| Formula | Space group | System | Functional | Result |
|---|---|---|---|---|
| InGaAlAs₃ | P3m1 | - | PET-OMAD-S (machine-learned potential) | bulk modulus 60 GPa |
| TiV₂Ni₉ | R3̄m | - | PBE | magnetic moment 0.0 μB/atom |
| GaAl2B3N6 | Cm | -1.5% uniaxial strain along [100] | SevenNet-0+D3(BJ) (machine-learned potential) | energy relative to the unstrained cell 2.204 meV/atom; uniaxial stress, positive in tension -5.805 GPa |
| PbSi₂CGe₂ | Imm2 | - | PBEsol | volume 21 Å³/atom |